DFT (r2SCAN) run on Ru(0001)/bcc Ta(110) CSL heterointerface containing Mn, one solute atom per 0.76 nm², matched at 6:5 surface cells, rotated by 19.5°, Ta strained by 0.2% and -1.8% (remark: not checked against measurements; an idealized interface, with no sites tried inside the Ta) finished: ΔE_seg for the most stable segregation site, bulk Ru substitutional reference (negative = attractive) = -0.16 eV
DFT (r2SCAN) run on Pd at the (10-11)[1-210] symmetric tilt grain boundary in hcp Ru, substituting on the most open Ru site, one solute atom per 0.66 nm² (remark: this method missed its lab check) finished: ΔE_seg (bulk Ru substitutional reference, negative = exothermic segregation) = -0.14 eV
DFT (r2SCAN) run on zirconium at the coincidence-lattice interface between Ru(0001) and the Si-terminated (111) face of cubic 3C-SiC, one solute atom per 0.76 nm², matched at 4:3 surface cells, rotated by 30°, SiC strained by 1.4% and 1.4% (remark: not checked against measurements; an idealized interface, with no sites tried inside the SiC) finished: ΔE_seg for the most stable segregation site, bulk Ru substitutional reference (negative = attractive) = -1.62 eV
DFT (r2SCAN) run on Ag at the coincidence-site interface formed by Ru(0001) and WC-structure TaN(0001) with N termination, substituting on the most compressed Ru site, one solute atom per 1.01 nm², matched at 16:13 surface cells, rotated by 13.9°, TaN strained by 2.2% and 2.2% (remark: not checked against measurements; an idealized interface, with no sites tried inside the TaN) finished: ΔE_seg (bulk Ru substitutional reference, negative = exothermic segregation) = -0.75 eV
RPBE run on molybdenum at the coincidence-lattice interface between the (0001) face of Ru and the (001) face of TiN, one solute atom per 1.01 nm², matched at 16:11 surface cells, rotated by 4.3°, TiN strained by 3.1% and -0.2% (remark: not checked against measurements; an idealized interface, with no sites tried inside the TiN) finished: ΔE_seg for the most stable segregation site, bulk Ru substitutional reference (negative = attractive) = -0.30 eV
DFT (r2SCAN) run on Pt segregated to the coincidence interface between Ru(0001) and O-terminated alpha-quartz SiO2(0001), substituting on the most open Ru site, one solute atom per 0.82 nm², matched at 13:4 surface cells, rotated by 13.9°, SiO2 strained by -0.9% and -0.9% (remark: not checked against measurements; an idealized interface, with no sites tried inside the SiO2) finished: ΔE_seg (bulk Ru substitutional reference, negative = exothermic segregation) = -0.26 eV